First-principles data

With HISS, we obtain for Cs3La3S3Te2Se [Cm] a lowest ω_opt(Γ) (< 0 if imaginary) of 42.70 cm⁻¹.
Calculations on LaSc2Ni [P4/mmm] with PET-OMat-S (machine-learned potential) yield a C44 of 27.24 GPa, an isotropic Poisson ratio (VRH) of 0.294, a v_L (polycrystal) of 3.962 km s⁻¹, a transverse sound velocity v_t of the polycrystalline aggregate of 2.139 km s⁻¹ and a Debye temperature Θ_D from the average sound velocity of 250.1 K.
With HSE06+D3(BJ), we obtain for ZrTi2S3Se3 [P3m1] a calculated band gap E_g of 0.38 eV.
With r²SCAN, we obtain for CaAg2Ge2 [I4/mmm] a ΔE_f of -0.32 eV/atom.
Calculations on Rb2Cd2H4ClF [I4/mmm] with r²SCAN+SOC yield a DOS within ~0.2 eV of E_F of 0.055 states/eV per atom.
With PBEsol, we obtain for Cd2InN [R-3m] a ΔE_f of 0.37 eV/atom.
With PBEsol, we obtain for GdB6 [Pm-3m] a net magnetic moment μ of 0.97 μB per atom.
Calculations on LiTiRhPb [F-43m] with LDA yield a lowest ω_opt(Γ) (< 0 if imaginary) of 170.4 cm⁻¹.
With HSEsol, we obtain for ScZrBi [P4/nmm] an atomic volume of 23.6 Å³ per atom.
Calculations on Nb4AsP3 [C2] ((001)-plane biaxial strain: +1.5%, cell clamped out of plane) with HSE06 yield a calculated band gap E_g of 0.00 eV.
Calculations on Mg3Zr2 [R-3m] with r²SCAN yield a DOS within ~0.2 eV of E_F of 0.652 states/eV per atom.
With r²SCAN, we obtain for Ca2Pd2Si [Immm] a direction-averaged ω_p of 4.681 eV and a direction-averaged resistivity scaling figure of merit (ρ_0λ) of 17.02 10⁻¹⁶ Ω m².
Calculations on MoZr2TiN4 [Cmmm] with HSE06 yield a calculated band gap E_g of 0.00 eV.
Calculations on KAgCl2 [R-3m] with LDA yield a ΔE_f of -1.21 eV/atom.
With r²SCAN, we obtain for Cd2Hg2ZnSe5 [Cm] (-0.75% (001) biaxial strain) a strain energy per atom of 0.588 meV per atom and a mean in-plane stress (negative in compression) of -0.453 GPa.
Calculations on K2CdCl2Br2 [I4/mmm] (on the lattice of Rb2CdCl2Br2) with WC (remark: without LO-TO splitting) yield a highest Γ-point phonon frequency of 241 cm⁻¹.
Calculations on Mo6AlGe [Pm-3] with vdW-DF-cx yield a ΔE_f of -0.22 eV/atom.
With PBEsol, we obtain for Cu2GeS3 [Imm2] (-1.5% uniaxial strain along [010]) a lowest ω_opt(Γ) (< 0 if imaginary) of 67.90 cm⁻¹.
Calculations on TaCuGe [P4/nmm] with r²SCAN+SOC yield a DOS within ~0.2 eV of E_F of 0.164 states/eV per atom.
Calculations on Ba2IrO3 [Immm] with SevenNet-0 (machine-learned potential) yield a bulk modulus B_0 of 71 GPa.
With optB86b-vdW, we obtain for Pd6Ag2B [Fm-3m] (remark: doubtful) a DOS within ~0.2 eV of E_F of 0.418 states/eV per atom.
With r²SCAN+D3(BJ)-ATM, we obtain for Rb3K3OTe2 [Fmm2] a ΔE_f of -1.22 eV/atom.
Calculations on SrRh2B2N [I4/mmm] with HSEsol yield a calculated band gap E_g of 0.00 eV.
With HSE06, we obtain for NiAs-type IrSn [P6_3/mmc] a DOS within ~0.2 eV of E_F of 0.289 states/eV per atom and a ⟨v_F⟩ of 10.57 10⁵ m/s.
With r²SCAN+D3(BJ), we obtain for Ga2I3Br [C2] (remark: doubtful: it relaxed to a cell whose proportions differ from the given one's by over 8%) a hole effective mass m_h* harmonically averaged over directions of 0.925 m₀, a G_Hill of 5.15 GPa, a Young's modulus (Voigt–Reuss–Hill average) of 12.96 GPa, a highest Γ-point phonon frequency of the simulation cell of 298.9 cm⁻¹, a mixing enthalpy with respect to C2/m GaI2 and C2/m GaBr2 of 6.864 meV per atom and an isotropic Poisson ratio (VRH) of 0.259.
With MS-B86bl, we obtain for YHf2Rh3 [P4/mmm] a DOS within ~0.2 eV of E_F of 0.749 states/eV per atom.
With MACE-MPA-0 (machine-learned potential), we obtain for BaGa2PbO6 [R-3] a lowest ω_opt(Γ) (< 0 if imaginary) of 61.92 cm⁻¹.
Calculations on MgRhCu2 [P4/mmm] with PBEsol yield a DOS within ~0.4 eV of E_F of 0.519 states/eV per atom.
With r²SCAN, we obtain for LaPd2Al [Pmmn] (at the lattice parameters of SrPd2Al) an electron-phonon coupling strength λ of 0.441 and a mean free path l_e of conduction electrons at 300 K of 5.486 nm.
With r²SCAN, we obtain for Ti3NbCN3 [P4/mmm] a DOS within ~0.2 eV of E_F of 0.387 states/eV per atom.
With rMS-RPBEl, we obtain for TaMoZn4 [F-43m] a DOS within ~0.2 eV of E_F of 0.408 states/eV per atom.
Calculations on Nb3CrC4 [Pm-3m] (+1% biaxial strain in the (001) plane) with HSE06 yield a DOS within ~0.2 eV of E_F of 0.256 states/eV per atom, a degree of spin polarisation around E_F of -17.74 %, a maximum atom-resolved spin moment of 2.534 Bohr magnetons, a strain energy per atom of 4.499 meV per atom and a mean in-plane stress (negative in compression) of 6.614 GPa.